Relaxed structures from a DFT study of these cases:
- bis(acetylacetonato)dicarbonylruthenium adsorbed on a full inhibitor layer of acetic acid (bound by AcOH + OH* → C2H3O2* + H2O; 0.7 per nm²) on methylated amorphous SiO2 (a model of SiOCH), with 2.8 Si-CH3 and 1.4 OH per nm²
- the reaction O-H* + Ru(acac)2(CO)2 → O-Ru(acac)(CO)2* + Hacac (Ru(acac)2(CO)2 = bis(acetylacetonato)dicarbonylruthenium) at a full inhibitor layer of acetic acid (bound by AcOH + OH* → C2H3O2* + H2O; 0.7 per nm²) on methylated amorphous SiO2 (a model of SiOCH), with 2.8 Si-CH3 and 1.4 OH per nm²
- the reaction Ru(acac)2(CO)2 → Ru(acac)2(CO)* + CO (Ru(acac)2(CO)2 = bis(acetylacetonato)dicarbonylruthenium) at a full inhibitor layer of acetic acid (bound by AcOH + OH* → C2H3O2* + H2O; 0.7 per nm²) on methylated amorphous SiO2 (a model of SiOCH), with 2.8 Si-CH3 and 1.4 OH per nm²
- the reaction [C2H3O2]* + Ru(acac)2(CO)2 → [C2H3O2]Ru(acac)2(CO)* + CO (Ru(acac)2(CO)2 = bis(acetylacetonato)dicarbonylruthenium) at a full inhibitor layer of acetic acid (bound by AcOH + OH* → C2H3O2* + H2O; 0.7 per nm²) on methylated amorphous SiO2 (a model of SiOCH), with 2.8 Si-CH3 and 1.4 OH per nm²

They can include metastable forms and reference structures, such as a clean host or a free molecule. Learned potentials proposed many of the starting structures, and made any amorphous part.

A slab (C17H36O62RuSi29), relaxed in r2SCAN+rVV10 with the first 34 atoms held:
145
Lattice="12.0481 0 0 -0.1842 12.0409 0 0 0 30" pbc="T T F"
H 6.495 8.504 6
H 1.397 2.37 6.221
H 5.891 4.253 6.189
H 11.44 11.547 6.236
O 0.269 11.591 6.618
O 0.771 2.226 6.933
O 8.161 3.645 7.092
H 10.633 4.226 7.212
Si 6.606 3.958 7.436
Si 6.571 8.685 7.449
Si 0.771 0.764 7.654
O 7.192 10.182 7.744
H 2.94 4.14 7.884
Si 9.444 3.98 8.027
O 5.941 2.668 8.148
O 7.549 7.546 8.092
O 5.076 8.57 8.086
O 2.237 0.405 8.21
O 6.488 5.182 8.481
O 9.145 0.083 8.704
O 11.695 0.874 8.784
O 9.067 5.368 8.81
O 3.884 10.753 8.875
O 9.703 2.679 8.951
Si 7.654 6.183 8.968
Si 7.948 10.878 9.001
Si 3.326 0.06 9.346
Si 10.2 1.178 9.301
Si 4.285 9.267 9.312
O 8.806 9.659 9.647
O 2.968 8.441 9.835
O 6.863 11.426 10.101
O 5.329 9.28 10.562
O 2.308 11.819 10.685
Si 3.024 4.298 9.33
O 3.04 5.894 9.468
O 4.479 1.159 9.659
Si 5.37 2.508 9.67
O 4.388 3.739 9.994
O 1.802 3.607 10.143
O 7.316 6.452 10.516
Si 2.853 7.023 10.577
O 6.54 2.612 10.813
O 10.336 1.095 10.904
Si 9.187 9.489 11.217
O 1.405 6.775 11.271
O 11.73 3.276 11.539
O 10.64 10.084 11.498
O 4.126 7.045 11.596
Si 1.305 3.312 11.659
O 9.04 7.966 11.708
Si 7.07 11.465 11.723
Si 10.476 2.342 11.922
O 9.039 3.15 11.88
Si 7.704 7.081 11.943
Si 4.994 8.393 11.92
O 7.957 0.83 12.05
Si 7.583 2.391 12.038
Si 2.022 0.294 12.141
O 8.123 10.319 12.098
O 1.966 1.926 12.196
O 0.35 11.785 12.331
O 6.431 7.939 12.502
O 1.704 4.566 12.638
Si 1.166 6.107 12.738
Si 11.439 10.599 12.802
O 5.849 11.328 12.785
O 4.082 9.257 12.927
O 8.046 5.959 13.025
O 2.83 11.626 13.206
O 0.2 9.288 13.276
O 10.778 1.825 13.412
O 11.712 6.104 13.358
O 7.069 2.715 13.543
H 9.21 3.893 13.703
O 1.944 7.164 13.714
Si 3.373 10.298 13.943
O 10.444 11.25 13.933
Si 1.124 8.458 14.318
H 7.061 9.105 14.447
Si 10.331 0.713 14.488
Si 5.976 11.248 14.452
O 9.2 4.272 14.593
Si 8.534 5.768 14.568
H 8.266 10.36 14.689
O 8.79 0.992 14.835
O 2.237 9.517 14.779
Si 7.398 1.858 14.928
Si 11.333 6.453 14.942
O 6.261 0.707 15.027
O 9.745 6.788 14.978
C 7.26 10.047 14.959
O 4.499 10.756 15.031
O 1.128 0.782 15.063
H 6.263 5.45 15.402
O 0.107 7.81 15.396
C 7.119 6.056 15.701
H 6.82 7.106 15.651
H 11.388 4.144 15.776
O 11.115 0.991 15.92
C 0.422 1.058 16
H 0.905 4.961 15.978
C 11.869 5.083 16.05
H 7.195 9.881 16.033
H 3.728 6.265 16.138
C 7.313 2.824 16.479
H 6.388 3.399 16.537
H 8.162 3.486 16.611
H 7.365 5.831 16.739
O 4.09 8.578 16.86
H 11.629 5.314 17.091
C 3.857 6.268 17.219
C 2.169 10.559 17.193
C 0.891 1.537 17.333
H 7.298 2.093 17.29
O 1.013 10.518 17.257
Ru 3.985 10.554 17.339
H 1.967 1.401 17.42
H 0.635 2.596 17.426
H 4.808 5.784 17.456
H 3.064 5.688 17.693
C 3.864 7.684 17.728
O 6.016 10.415 17.75
O 4.208 0.502 17.821
H 8.678 11.023 17.847
H 0.37 1.001 18.125
H 4.334 2.986 18.198
C 5.113 1.03 18.537
C 6.654 11.266 18.453
C 8.079 10.899 18.755
C 6.339 0.451 18.9
C 4.792 2.422 19.012
H 8.138 9.847 19.036
C 3.642 7.901 19.101
O 3.774 10.286 19.301
H 5.669 2.951 19.379
H 6.997 1.052 19.513
H 8.511 11.52 19.537
H 3.481 7.013 19.699
H 4.056 2.358 19.818
C 3.65 9.112 19.793
C 3.483 9.113 21.286
H 2.568 9.648 21.545
H 3.441 8.107 21.696
H 4.313 9.658 21.74

A slab (C6H22O57Si29), relaxed in r2SCAN+rVV10 with the first 34 atoms held:
114
Lattice="12.0481 0 0 -0.1842 12.0409 0 0 0 25" pbc="T T F"
H 6.495 8.504 6
H 1.397 2.37 6.221
H 5.891 4.253 6.189
H 11.44 11.547 6.235
O 0.269 11.591 6.618
O 0.771 2.226 6.933
O 8.161 3.645 7.092
H 10.633 4.226 7.212
Si 6.606 3.958 7.436
Si 6.571 8.685 7.449
Si 0.771 0.764 7.654
O 7.192 10.182 7.744
H 2.94 4.14 7.884
Si 9.444 3.98 8.027
O 5.941 2.668 8.148
O 7.549 7.546 8.092
O 5.076 8.57 8.086
O 2.237 0.405 8.21
O 6.488 5.182 8.481
O 9.145 0.083 8.704
O 11.695 0.874 8.784
O 9.067 5.368 8.81
O 3.884 10.753 8.875
O 9.703 2.679 8.951
Si 7.654 6.183 8.968
Si 7.948 10.878 9.001
Si 3.326 0.06 9.347
Si 10.2 1.178 9.301
Si 4.285 9.267 9.312
O 8.806 9.659 9.647
O 2.968 8.441 9.835
O 6.863 11.426 10.101
O 5.329 9.28 10.562
O 2.308 11.819 10.685
Si 3.014 4.297 9.331
O 3.009 5.892 9.464
O 4.475 1.163 9.659
Si 5.365 2.514 9.667
O 4.384 3.746 9.99
O 1.803 3.597 10.154
O 7.305 6.457 10.517
Si 2.85 7.022 10.577
O 6.539 2.628 10.802
O 10.323 1.092 10.906
Si 9.198 9.48 11.215
O 1.409 6.79 11.289
O 10.673 10.023 11.497
O 11.731 3.263 11.55
O 4.138 7.027 11.576
Si 1.306 3.309 11.671
O 9.017 7.965 11.717
Si 7.088 11.466 11.714
Si 10.47 2.338 11.926
O 9.04 3.155 11.88
Si 4.969 8.396 11.918
Si 7.575 2.411 12.031
Si 7.675 7.087 11.95
Si 2.004 0.286 12.138
O 7.933 0.846 12.061
O 8.17 10.35 12.099
O 1.967 1.922 12.217
O 0.309 11.819 12.293
O 6.41 7.959 12.516
O 1.692 4.571 12.647
O 5.859 11.271 12.743
Si 1.16 6.117 12.751
Si 11.444 10.606 12.79
O 3.988 9.228 12.886
O 8.008 5.961 13.035
O 2.757 11.586 13.224
O 0.267 9.351 13.307
O 10.763 1.823 13.424
O 11.698 6.119 13.354
O 7.057 2.76 13.529
H 9.195 3.885 13.74
O 1.929 7.164 13.743
O 10.41 11.242 13.898
Si 3.35 10.271 13.96
Si 1.137 8.471 14.356
Si 5.949 11.249 14.409
Si 10.28 0.696 14.467
O 9.154 4.268 14.627
Si 8.5 5.768 14.576
H 7.064 9.126 14.671
H 8.269 10.402 14.749
O 8.746 1.004 14.812
O 6.201 0.732 14.93
Si 7.351 1.868 14.898
Si 11.307 6.467 14.934
O 2.268 9.485 14.889
O 9.716 6.791 14.968
C 7.26 10.132 15.047
O 4.524 10.71 14.956
O 1.055 0.488 15.16
H 6.219 5.495 15.42
O 0.067 7.834 15.393
H 11.4 4.151 15.743
C 7.098 6.064 15.725
H 6.836 7.123 15.701
O 11.039 0.907 15.929
H 0.882 5.011 16.022
C 11.841 5.1 16.047
C 0.328 0.769 16.08
H 7.205 10.107 16.138
C 7.228 2.775 16.487
H 6.343 3.41 16.514
H 8.107 3.376 16.7
H 7.344 5.806 16.755
H 11.55 5.308 17.079
H 7.117 2.021 17.27
C 0.764 1 17.489
H 1.846 0.938 17.556
H 0.411 1.974 17.829
H 0.304 0.249 18.134

A slab (C18H36O63RuSi29), relaxed in r2SCAN+rVV10 with the first 34 atoms held:
147
Lattice="12.0481 0 0 -0.1842 12.0409 0 0 0 30" pbc="T T F"
H 6.495 8.504 6
H 1.397 2.37 6.221
H 5.891 4.253 6.189
H 11.44 11.547 6.236
O 0.269 11.591 6.618
O 0.771 2.226 6.933
O 8.161 3.645 7.092
H 10.633 4.226 7.212
Si 6.606 3.958 7.436
Si 6.571 8.685 7.449
Si 0.771 0.764 7.654
O 7.192 10.182 7.744
H 2.94 4.14 7.884
Si 9.444 3.98 8.027
O 5.941 2.668 8.148
O 7.549 7.546 8.092
O 5.076 8.57 8.086
O 2.237 0.405 8.21
O 6.488 5.182 8.481
O 9.145 0.083 8.704
O 11.695 0.874 8.784
O 9.067 5.368 8.81
O 3.884 10.753 8.875
O 9.703 2.679 8.951
Si 7.654 6.183 8.968
Si 7.948 10.878 9.001
Si 3.326 0.06 9.346
Si 10.2 1.178 9.301
Si 4.285 9.267 9.312
O 8.806 9.659 9.647
O 2.968 8.441 9.835
O 6.863 11.426 10.101
O 5.329 9.28 10.562
O 2.308 11.819 10.685
Si 3.011 4.297 9.331
O 2.989 5.891 9.47
O 4.47 1.167 9.661
Si 5.363 2.518 9.668
O 4.385 3.752 9.985
O 1.805 3.585 10.152
O 7.298 6.472 10.512
Si 2.845 7.024 10.583
O 6.537 2.626 10.802
O 10.326 1.09 10.903
Si 9.2 9.481 11.215
O 1.409 6.803 11.309
O 11.728 3.268 11.538
O 10.675 10.029 11.506
O 4.14 7.024 11.573
Si 1.303 3.313 11.67
O 9.011 7.969 11.72
Si 7.092 11.468 11.713
Si 10.465 2.346 11.914
O 9.035 3.158 11.868
Si 7.66 7.098 11.949
Si 4.96 8.399 11.912
Si 7.572 2.411 12.033
Si 2.013 0.293 12.137
O 7.936 0.847 12.055
O 8.184 10.361 12.1
O 1.958 1.922 12.217
O 0.321 11.826 12.339
O 6.401 7.979 12.518
O 1.686 4.572 12.642
O 5.866 11.256 12.741
Si 1.159 6.114 12.765
O 3.943 9.241 12.841
Si 11.449 10.601 12.8
O 7.972 5.965 13.028
O 0.282 9.351 13.307
O 2.73 11.609 13.277
O 10.764 1.816 13.402
O 11.697 6.128 13.364
O 7.064 2.747 13.531
H 9.17 3.913 13.721
O 1.936 7.155 13.762
O 10.455 11.251 13.94
Si 3.356 10.266 13.954
Si 1.137 8.459 14.361
Si 5.975 11.224 14.407
Si 10.284 0.717 14.47
O 9.13 4.289 14.611
Si 8.473 5.786 14.57
O 4.097 2.785 14.693
H 7.093 9.097 14.702
H 8.297 10.377 14.72
O 8.754 1 14.818
O 6.227 0.698 14.937
Si 7.347 1.861 14.904
Si 11.272 6.476 14.939
O 9.684 6.832 14.924
O 2.272 9.48 14.894
O 4.554 10.654 14.932
C 7.294 10.113 15.043
H 6.202 5.482 15.431
O 0.054 7.843 15.394
C 3.674 2.431 15.711
C 7.076 6.064 15.731
H 6.797 7.12 15.719
H 11.223 4.189 15.818
O 11.093 0.996 15.866
H 0.745 4.934 16.109
C 11.719 5.121 16.084
H 7.263 10.122 16.135
C 0.265 0.787 16.361
O 1.032 1.736 16.419
H 1.29 11.099 16.403
C 7.255 2.772 16.486
H 6.408 3.458 16.505
H 8.171 3.317 16.702
H 11.592 10.776 16.65
H 7.333 5.8 16.757
C 0.366 11.457 16.856
H 2.526 6.585 16.993
H 11.423 5.387 17.103
O 3.504 0.058 17.32
Ru 2.932 2.019 17.329
H 7.08 2.027 17.265
H 3.499 9.476 17.338
O 2.324 3.96 17.505
H 5.029 10.189 17.794
H 0.554 11.506 17.932
C 2.495 6.235 18.03
C 3.04 4.834 18.085
C 4.007 10.022 18.137
H 1.448 6.24 18.336
C 3.336 11.351 18.345
O 4.62 2.271 18.39
H 3.063 6.924 18.649
C 4.259 4.609 18.74
C 11.345 2.697 18.893
C 4.936 3.394 18.899
H 4.019 9.42 19.044
O 2.04 1.759 19.188
H 4.712 5.467 19.219
O 11.533 3.716 19.335
H 6.942 4.032 19.305
C 2.769 11.641 19.6
C 6.183 3.381 19.743
H 6.577 2.37 19.811
C 2.246 0.755 19.945
H 2.869 10.882 20.364
H 5.968 3.757 20.745
H 0.552 0.954 21.221
C 1.637 0.865 21.316
H 1.989 1.783 21.791
H 1.871 0.012 21.948

A slab (C17H36O62RuSi29), relaxed in r2SCAN+rVV10 with the first 34 atoms held:
145
Lattice="12.0481 0 0 -0.1842 12.0409 0 0 0 30" pbc="T T F"
H 6.495 8.504 6
H 1.397 2.37 6.221
H 5.891 4.253 6.189
H 11.44 11.547 6.236
O 0.269 11.591 6.618
O 0.771 2.226 6.933
O 8.161 3.645 7.092
H 10.633 4.226 7.212
Si 6.606 3.958 7.436
Si 6.571 8.685 7.449
Si 0.771 0.764 7.654
O 7.192 10.182 7.744
H 2.94 4.14 7.884
Si 9.444 3.98 8.027
O 5.941 2.668 8.148
O 7.549 7.546 8.092
O 5.076 8.57 8.086
O 2.237 0.405 8.21
O 6.488 5.182 8.481
O 9.145 0.083 8.704
O 11.695 0.874 8.784
O 9.067 5.368 8.81
O 3.884 10.753 8.875
O 9.703 2.679 8.951
Si 7.654 6.183 8.968
Si 7.948 10.878 9.001
Si 3.326 0.06 9.346
Si 10.2 1.178 9.301
Si 4.285 9.267 9.312
O 8.806 9.659 9.647
O 2.968 8.441 9.835
O 6.863 11.426 10.101
O 5.329 9.28 10.562
O 2.308 11.819 10.685
Si 3.012 4.297 9.331
O 2.991 5.892 9.47
O 4.469 1.166 9.661
Si 5.363 2.517 9.668
O 4.386 3.752 9.985
O 1.806 3.586 10.152
O 7.298 6.471 10.512
Si 2.845 7.024 10.583
O 6.537 2.624 10.801
O 10.326 1.09 10.903
Si 9.198 9.482 11.216
O 1.408 6.803 11.305
O 11.728 3.268 11.535
O 10.672 10.033 11.512
O 4.14 7.024 11.573
Si 1.302 3.313 11.67
O 9.011 7.969 11.719
Si 7.09 11.467 11.713
Si 10.464 2.349 11.912
O 9.033 3.159 11.865
Si 7.661 7.097 11.949
Si 4.96 8.399 11.912
Si 7.571 2.41 12.031
Si 2.013 0.292 12.137
O 7.937 0.846 12.056
O 8.18 10.358 12.101
O 1.958 1.923 12.217
O 0.32 11.828 12.34
O 6.401 7.978 12.518
O 1.681 4.574 12.642
O 5.863 11.258 12.741
Si 1.154 6.116 12.762
O 3.945 9.241 12.843
Si 11.446 10.605 12.804
O 7.972 5.965 13.029
O 0.278 9.355 13.314
O 2.727 11.606 13.278
O 10.763 1.822 13.401
O 11.691 6.135 13.356
O 7.063 2.747 13.528
H 9.16 3.915 13.726
O 1.931 7.156 13.76
O 10.456 11.26 13.946
Si 3.355 10.264 13.955
Si 1.133 8.457 14.364
Si 5.972 11.225 14.407
Si 10.283 0.726 14.473
O 4.123 2.777 14.646
O 9.117 4.288 14.616
Si 8.467 5.789 14.573
H 7.094 9.098 14.69
H 8.295 10.381 14.725
O 8.754 1.006 14.823
O 6.229 0.697 14.937
Si 7.344 1.865 14.904
Si 11.269 6.472 14.935
O 9.681 6.831 14.926
O 2.273 9.475 14.894
O 4.551 10.658 14.935
C 7.291 10.112 15.041
H 6.192 5.5 15.429
O 0.05 7.839 15.396
C 3.697 2.45 15.672
H 11.249 4.169 15.75
C 7.069 6.075 15.73
H 6.798 7.133 15.72
O 11.093 1.017 15.868
H 0.754 4.932 16.076
C 11.724 5.099 16.053
H 7.253 10.111 16.133
C 0.283 0.825 16.333
H 1.359 11.172 16.347
O 1.03 1.79 16.394
C 7.243 2.78 16.482
H 6.407 3.478 16.487
H 11.667 10.793 16.562
H 8.163 3.313 16.71
H 2.766 6.65 16.697
H 7.322 5.806 16.757
C 0.419 11.491 16.795
H 11.419 5.317 17.08
O 3.49 0.126 17.343
H 7.046 2.039 17.259
Ru 2.936 2.09 17.294
O 2.377 4.055 17.391
H 3.455 9.548 17.438
C 2.648 6.355 17.745
C 3.13 4.938 17.905
H 4.99 10.257 17.885
H 0.593 11.514 17.875
H 1.586 6.421 17.978
C 3.963 10.109 18.226
O 4.609 2.346 18.375
H 3.206 7.052 18.365
C 3.302 11.45 18.391
C 4.34 4.712 18.577
C 4.96 3.483 18.826
H 4.826 5.582 19.001
O 2.007 1.891 19.141
H 3.962 9.532 19.148
H 6.895 4.22 19.408
C 2.717 11.778 19.626
H 6.638 2.482 19.697
C 6.172 3.464 19.719
C 2.194 0.907 19.926
H 2.801 11.041 20.413
H 5.879 3.694 20.745
H 0.488 1.201 21.168
C 1.564 1.056 21.284
H 1.954 1.957 21.761
H 1.746 0.197 21.927
